Mn3KCs2F9 (space group No. 160) by r2SCAN => magnetic moment 0.33 μB per atom
W4S7Se (space group P3m1) by GFN1-xTB (tight binding) => hole mass (harmonic mean over directions) 0.756 m_e
ordered Sn0.5Si0.5C (space group No. 160) by PET-OMat-S (machine-learned potential) => lowest optical phonon at the zone centre (negative if imaginary) 175.8 cm⁻¹
Zn3Pt2 (space group No. 194) by PBEsol (remark: doubtful) => density of states within about 0.2 eV of the Fermi level 0.343 states/eV per atom
Zn2SSe (space group P3m1) by PBEsol => lattice constant a 3.882 Å, lattice constant c 19.08 Å, density 4.838 g/cm³, mean distance to the nearest neighbour 2.349 Å, shortest distance from Se to its first shell of neighbours 2.409 Å, longest distance from Se to its first shell of neighbours 2.446 Å
C15 Cr2Zr (space group No. 227) by PBEsol => theoretical band gap 0.00 eV
Pb2TiSnO6 (space group Amm2) by HSE06 => theoretical band gap 3.18 eV
rock-salt silver chloride (space group No. 225) by HSE06 => theoretical band gap 2.40 eV; vs expt.: band gap 3.25 eV (rock salt, indirect)
ordered In0.5Ga0.5AlO3 (space group No. 8), (010) biaxial strain, ε = -0.75% by PBEsol => electron effective mass 0.30 electron masses
SnTiS4, atomically thin sheet, uniaxially strained by -1.5% along a shortest lattice vector by revPBE => density of states within about 0.2 eV of the Fermi level 0.121 states/eV per atom
cubic perovskite calcium zirconate by r2SCAN (remark: doubtful) => lowest optical phonon at the zone centre (negative if imaginary) -172.6 cm⁻¹
ordered Ba0.5Sr0.5TiO3 (space group No. 38) by HSE06 => theoretical band gap 3.52 eV; vs expt.: Ba0.5Sr0.5TiO3 (alloy, Pm-3m): optical gap 3.05 eV (film, spin-coated at 5500 rpm on Si(100), annealed 850 C, reflectance Tauc plot)
VTaCdO6 (space group No. 8) by PBE+U => theoretical band gap 2.35 eV
SrGeMoO6 (space group No. 149), (11-20)-plane biaxial strain: -2.25%, cell clamped out of plane by HSE06@PBE => theoretical band gap 3.75 eV
ReWS2Se2 (space group No. 187), (0001) biaxial strain, ε = +0.75% by rev-vdW-DF2 => volume 19.0 Å³ per atom
ordered In0.75Al0.25As (space group No. 160), (0001)-plane biaxial strain: -2.4%, cell clamped out of plane by PET-MAD-S 1.6 (machine-learned potential) => energy relative to the unstrained cell 14.34 meV/atom, mean in-plane stress, positive in tension -3.756 GPa